Calculated properties

Task: estimate the r2SCAN+rVV10 result for the reaction Hf(NMe2)4 → C8H23HfN4* + H* (by C-H scission; Hf(NMe2)4 = tetrakis(dimethylamido)hafnium) at a full inhibitor layer of methanethiol (bound by MeSH → CH3S* + ½ H2; 8.1 per nm²), less one molecule per cell, on bare W(110) (1.48 nm² cell) (remark: not checked against measurements; a product has no bond to the surface, and might desorb; the reference layer relaxed to a lower form).
Answer: reaction energy (from the separated reactants to the adsorbed products) 0.08 eV

Q: What does RPBE ΔSCF on r2SCAN+rVV10 geometries give for an I atom (bonded to 3 Cu of the surface) of reacted SiH2I2 (split into H2ISi (on Cu) and I (on Cu)) on adsorbate-free Cu(111) (θ = 1.14 nm⁻²) (remark: not checked against measurements; other products may be lower)?
A: The core-level I 3d5/2 binding-energy shift (relative to I bonded to Si in gaseous SiH2I2, after adding the adsorbate-free surface's work function) is -2.52 eV.

Q: What does HSE06 give for Sb adatom on free-standing monolayer 2H-MoS2 (remark: such sites, shapes and spins missed their lab check)?
A: The height of the Sb atom above the sheet's outer atomic plane (charge 0) is 3.48 Å, the Bader charge of the Sb atom (charge 0) is 0.04 e, the net spin moment (charge -1) is 0.0 μB, the distance from the Sb atom to its nearest neighbour, S (charge -1) is 2.31 Å, the height of the Sb atom above the sheet's outer atomic plane (charge -1) is 2.34 Å and the Bader charge of the Sb atom (charge -1) is 0.07 e.

Task: estimate the ωB97X-D3(BJ) result for gaseous PHCl (name: chlorohydridophosphorus).
Answer: harmonic wavenumber (mode 1 of 3 in ascending order) 552 cm-1, harmonic wavenumber (mode 2 of 3 in ascending order) 910 cm-1 and harmonic wavenumber (mode 3 of 3 in ascending order) 2415 cm-1

Task: estimate the rev-vdW-DF2//r2SCAN+rVV10 result for the reaction Ru(EtCp)2 → C14H17Ru* + H* (by C-H scission; Ru(EtCp)2 = bis(ethylcyclopentadienyl)ruthenium) at a full inhibitor layer of acetic acid (bound by AcOH → C2H3O2* + ½ H2; 6.8 per nm²), less one molecule per cell, on clean cobalt (0001) surface (surface cell area 1.47 nm²) (remark: not checked against measurements).
Answer: transition-state energy (relative to the separated reactants) 0.70 eV, activation barrier (from the adsorbed state) 1.55 eV, shift of the transition-state energy by the inhibitor (inhibited less uninhibited surface, each at its best site) 1.08 eV and reaction energy (from the separated reactants to the adsorbed products) 0.50 eV

Task: estimate the DLPNO-CCSD(T)/CBS//B3LYP-D4 plus ωB97M-V/SMD solvation result for the aqueous-phase reaction of the [B(OH)F2-F]⁻ anion with water to break the B-F bond (3 further explicit waters, in pure water, dissociative path) (remark: this method missed its lab check; the change with temperature is unreliable; rough, as its top isn't a saddle).
Answer: log10 of the Eyring rate per bond in s⁻¹ (80 °C, in pure water) -2.2 and log10 of the Eyring rate per bond in s⁻¹ (160 °C, in pure water) -0.6

Q: What does transition-state theory on rev-vdW-DF2//r2SCAN+rVV10 give for (cyclopentadienyl)tris(dimethylamido)hafnium adsorbed on a full inhibitor layer of benzaldehyde (bound by benzaldehyde → C7H5O* + ½ H2; 2.5 per nm²) on clean ruthenium (0001) surface (surface cell area 1.57 nm²) (remark: not checked against measurements; with estimated vibrations)?
A: The Arrhenius activation energy of molecular desorption (250 °C) is 0.74 eV, the log10 of the rate constant of molecular desorption in s⁻¹ (150 °C) is 10.3 and the log10 of the rate constant of molecular desorption in s⁻¹ (250 °C) is 12.0.

Task: estimate the LDA result for tetragonal (P42/nmc) Hf0.5Zr0.5O2 with Sr on 3.12% of the cation sites and compensating vacancies on 1.56% of the O sites (clamped to the polar phase's (001) plane at +1% biaxial strain, in its own lowest orientation, one quasi-random Zr16Hf15SrO63 cell) (remark: not checked against measurements; the tetragonal cell is distorted, and is tetragonal only on average).
Answer: shortest edge of the pseudocubic cell 5.030 Å, middle edge of the pseudocubic cell 5.053 Å and longest edge of the pseudocubic cell 5.259 Å

Q: What does HSE06-D3(BJ) on r2SCAN+rVV10 geometries give for bilayer H-MoSTe (top, Te-Mo-S upward)/WSe2 (bottom) with stacking order AbA CbC (atomic planes listed from the bottom, A/B/C for anions, layers strained to share one in-plane unit cell) (remark: not checked against measurements; sensitive to the layer spacing, which this method didn't relax)?
A: The energy relative to AbA BaB stacking is 60.24 meV per unit cell.

Task: estimate the PBEsol ΔSCF on HSE06 geometries result for an O atom (bonded to 2 Ge at 1.74 to 1.75 Å with an angle of 132°; 5.0 Å into the amorphous GeO2 from the interface) in a stack of nitrided GeO2/Ge(001) (remark: atoms' shifts narrowly missed their lab check; one small model of the interface).
Answer: core-level O 1s binding-energy shift (relative to the mean line inside the amorphous GeO2) 0.04 eV, initial-state part of the O 1s shift (relative to the mean line inside the amorphous GeO2) -0.01 eV and final-state (screening) part of the O 1s shift (relative to the mean line inside the amorphous GeO2) 0.05 eV

Task: estimate the ωB97M-V//ωB97X-D3(BJ) result for the gas-phase reaction Mg(OAc)⁻ → Mg + OAc⁻ (remark: not checked against measurements).
Answer: dissociation energy at 0 K 1.23 eV

Task: estimate the HSE06 result for O_i in an Pt(111)/a-SiO2/Pt(111) stack (separation of 1.0 Å from the electrode's top atomic plane facing interface 2, areal concentration 9.9×10¹³ cm⁻²) (remark: one site in one model; its own relaxation would lower it; run without spin; not checked against measurements).
Answer: formation energy at the electrode's Fermi level (against O2 molecules) -1.13 eV

Task: estimate the B3LYP-D4/C-PCM result for the aqueous-phase attack of the HF2⁻ ion that cleaves the Si–N bond of Si(NH2)2(OH)-N(SiH3)2 (a cluster representing silicon nitride) (3 additional explicit H₂O, etchant at 1 mol L⁻¹, associative reaction path) (remark: this method missed its lab check; probably overstates the barrier, as another protonated group would leave first; ωB97M-V's Si-N barriers are far below those from measured etch rates).
Answer: Gibbs energy rise at 25 °C (between the two points that set ωB97M-V's barrier) 58.9 kJ/mol

Q: What does r2SCAN give for an O atom (bonded to 1 In and 2 Ga; to 2 In and 2 Ga without the defect; 2.70 Å from the defect) at interstitial H (charge -1; as H on metal; nearest metals In at 1.9 Å, In at 2.1 Å, Ga at 3.1 Å, Ga at 3.1 Å and Zn at 3.4 Å) in low-density amorphous InGaZnO4 (5.24 g/cm³) (remark: such values missed their lab check; a learned potential made the glass; usually not the lowest form at this charge; the sign means little, as η is near 1)?
A: The quadrupole coupling C_Q of ¹⁷O is 3.73 MHz and the field-gradient asymmetry η is 0.95.

Q: What does rev-vdW-DF2//r2SCAN+rVV10 give for the reaction Si2Cl6(g) → Si2Cl5* + Cl* (dissociative adsorption) at two neighbouring rebonded atoms at a step's foot (bare Si and bare Si) on otherwise hydrogen-terminated Si(001) 2x1 surface with rebonded SB-type steps (4.73 nm² supercell) (remark: not checked against measurements)?
A: The adsorption energy before reaction (negative if bound) is -1.49 eV and the reaction energy (from the separated reactants to the product) is -2.90 eV.

Task: estimate the r2SCAN-D4//rev-vdW-DF2 result for the sublimation Ag2(C10H19N2)2(s) → Ag2(C10H19N2)2(g) (C10H19N2 has SMILES CC(C)(C)N=C1CCC(C)(C)[N-]1) (molecular crystal, SG P21/c, 2 f.u./primitive cell) (remark: the same calculation in rev-vdW-DF2 missed its lab check on differences between like compounds).
Answer: static sublimation energy (no vibrations) 148.7 kJ/mol, sublimation enthalpy at 298 K (estimated as the static energy minus 2RT) 143.7 kJ/mol and D4 dispersion part of the static sublimation energy 101.5 kJ/mol